Simulation summary

DFT-PBEsol predicts that Ba2AuN [R3m, No. 160] (remark: without LO-TO splitting) has a highest phonon wavenumber at q = 0 (without LO–TO splitting) of 339 cm⁻¹.
PET-MAD-S 1.6+D3(BJ) (machine-learned potential) gives Ba4AsSe2Br [P2/m, No. 10] (in the Ba4AsSe2Cl lattice) (remark: without LO-TO splitting) a highest phonon wavenumber at q = 0 (without LO–TO splitting) of 147 cm⁻¹.
DFT-PBEsol predicts that ScCuSe2 [R-3m, No. 166] (remark: without LO-TO splitting) has a highest phonon wavenumber at q = 0 (without LO–TO splitting) of 330 cm⁻¹.
CHGNet 0.3.0+D3(BJ) (machine-learned potential) predicts that In3AlS6 [Cm, No. 8] (+1.2% [100]/[010] shear strain) (remark: without LO-TO splitting) has a highest phonon wavenumber at q = 0 (without LO–TO splitting) of 478 cm⁻¹.
DFT-PBEsol gives Mg3AsBr3 [Pm, No. 6] (remark: without LO-TO splitting) a highest phonon wavenumber at q = 0 (without LO–TO splitting) of 355 cm⁻¹.
DFT-HSE06 predicts that tetragonal yttrium disilicide (uniaxial strain ε = +3% along [100]) (remark: without LO-TO splitting) has a highest phonon wavenumber at q = 0 (without LO–TO splitting) of 437 cm⁻¹.
SevenNet-l3i5 (machine-learned potential) gives YCuNiB2C [I-4m2] (remark: without LO-TO splitting) a highest phonon wavenumber at q = 0 (without LO–TO splitting) of 1277 cm⁻¹.
DFT-PBEsol predicts that SrFI [P4/nmm] (remark: without LO-TO splitting) has a highest phonon wavenumber at q = 0 (without LO–TO splitting) of 289 cm⁻¹.
DFT-PBEsol predicts that RbKCaH4 [I4mm, No. 107] (+5.4% [001]/[100] shear strain) (remark: without LO-TO splitting) has a highest phonon wavenumber at q = 0 (without LO–TO splitting) of 1217 cm⁻¹.
MACE-MPA-0 (machine-learned potential) gives PbHgSnS3 [P3m1] (remark: without LO-TO splitting) a highest phonon wavenumber at q = 0 (without LO–TO splitting) of 227 cm⁻¹.
rVV10 predicts that InAl2Se3 [C2/m, No. 12] (in the InAl2Te3 lattice) (remark: without LO-TO splitting) has a highest phonon wavenumber at q = 0 (without LO–TO splitting) of 354 cm⁻¹.
DFT-r2SCAN predicts that wurtz-stannite CZSiS (2.5 GPa) (remark: without LO-TO splitting) has a highest phonon wavenumber at q = 0 (without LO–TO splitting) of 532 cm⁻¹.
PET-OMat-S (machine-learned potential) gives HfZr3Cu2 [P4mm, No. 99] (remark: without LO-TO splitting) a highest phonon wavenumber at q = 0 (without LO–TO splitting) of 203 cm⁻¹.
DFT-HSE06 gives Be4Te3Se [Amm2, No. 38] (+2% (010) biaxial strain) (remark: without LO-TO splitting) a highest phonon wavenumber at q = 0 (without LO–TO splitting) of 519 cm⁻¹.
PET-OMat-S (machine-learned potential) predicts that MgCu2GeTe4 [I-42m] (at 6 GPa) (remark: without LO-TO splitting) has a highest phonon wavenumber at q = 0 (without LO–TO splitting) of 296 cm⁻¹.
DFT-PBEsol gives SnZnS2 [C2] (remark: without LO-TO splitting) a highest phonon wavenumber at q = 0 (without LO–TO splitting) of 293 cm⁻¹.
PET-OMat-S (machine-learned potential) predicts that Fe5Al4Si [P4/mmm, No. 123] (-1.5% (110) biaxial strain) (remark: without LO-TO splitting) has a highest phonon wavenumber at q = 0 (without LO–TO splitting) of 385 cm⁻¹.
DFT-r2SCAN gives Sr3AlO [Pm-3m, No. 221] (remark: without LO-TO splitting) a highest phonon wavenumber at q = 0 (without LO–TO splitting) of 239 cm⁻¹.
MACE-MPA-0 (machine-learned potential) predicts that Ga2AlN2P [P3m1, No. 156] (remark: without LO-TO splitting) has a highest phonon wavenumber at q = 0 (without LO–TO splitting) of 586 cm⁻¹.
DFT-r2SCAN gives Pb3CdS4 [C2/m] (remark: without LO-TO splitting) a highest phonon wavenumber at q = 0 (without LO–TO splitting) of 251 cm⁻¹.
r2SCAN+D4 gives CdAsO2Cl [P2_1/m, No. 11] (in the CdSbO2Cl lattice) (remark: without LO-TO splitting) a highest phonon wavenumber at q = 0 (without LO–TO splitting) of 639 cm⁻¹.
PET-MAD-S 1.6 (machine-learned potential) predicts that Li4CuNF2 [Immm, No. 71] (remark: without LO-TO splitting) has a highest phonon wavenumber at q = 0 (without LO–TO splitting) of 940 cm⁻¹.
DFT-HSE06 gives Ge2Si3C3 [P3m1, No. 156] (+3% [11-20]/[1-100] shear strain) (remark: without LO-TO splitting) a highest phonon wavenumber at q = 0 (without LO–TO splitting) of 832 cm⁻¹.
DFT-r2SCAN predicts that CoNi5 [P4/mmm] (+1.6% uniaxial strain along [110], other dimensions held) (remark: without LO-TO splitting) has a highest phonon wavenumber at q = 0 (without LO–TO splitting) of 287 cm⁻¹.
DFT-PBEsol predicts that Sb3Al2N5 [I-4m2, No. 119] (remark: without LO-TO splitting) has a highest phonon wavenumber at q = 0 (without LO–TO splitting) of 692 cm⁻¹.
DFT-r2SCAN gives Hg3ZnTe4 [Amm2, No. 38] (2 GPa) (remark: without LO-TO splitting) a highest phonon wavenumber at q = 0 (without LO–TO splitting) of 173 cm⁻¹.
DFT-PBEsol gives Zr2CN4 [P-3m1, No. 164] (remark: without LO-TO splitting) a highest phonon wavenumber at q = 0 (without LO–TO splitting) of 2104 cm⁻¹.
rVV10 predicts that Sn2S3Te [P3m1, No. 156] (remark: without LO-TO splitting) has a highest phonon wavenumber at q = 0 (without LO–TO splitting) of 303 cm⁻¹.
HSE12 predicts that B2 NiMn [Pm-3m, No. 221] (remark: without LO-TO splitting) has a highest phonon wavenumber at q = 0 (without LO–TO splitting) of 258 cm⁻¹.
HSE06+D3 gives SeOF2 (selenium oxydifluoride) [P2_1/m, No. 11] (4 GPa) (remark: without LO-TO splitting) a highest phonon wavenumber at q = 0 (without LO–TO splitting) of 1050 cm⁻¹.
HSE12 gives VWIrCu [Pmmm, No. 47] (remark: without LO-TO splitting) a highest phonon wavenumber at q = 0 (without LO–TO splitting) of 292 cm⁻¹.
PET-OMat-S (machine-learned potential) predicts that Ga5AlAs6 [C222] (remark: without LO-TO splitting) has a highest phonon wavenumber at q = 0 (without LO–TO splitting) of 345 cm⁻¹.